Simulation summary

compound	system	functional	local spin population from Voronoi analysis [electrons]
cubic diamond (C)	substitutional zinc impurity (Zn$_{\mathrm{C}}$), charge +1, spin 3/2, about Td symmetry, nucleus: C with 4 C at 1.54 to 1.55 Å, 2.54 Å from the atom with the most spin, mean of 12 alike	r2SCAN on HSE06 geometries	0.011